First-principles data

| formula | case | theory | remark | reverse activation barrier from the separately adsorbed products [eV] |
|---|---|---|---|---|
| the reaction Al(CH3)3* → Al(CH3)2* + CH3* on Al-terminated RuAl(100) precovered with 2.5 acac per nm² | 1.61 nm² cell, acac: acetylacetonate | optB88-vdW//rev-vdW-DF2 | the same calculation in rev-vdW-DF2 missed its lab check on clean surfaces' barriers | 1.29 |
| bond-breaking step HCOOH* → CHOH* + oxygen adatom on molybdenum (110) with a preadsorbed CH$_{2}$CHCH$_{2}$ density of 2.7 nm⁻² | supercell area of 1.12 nm² | RPBE//rev-vdW-DF2 | an adsorbed state may be short-lived | 1.64 |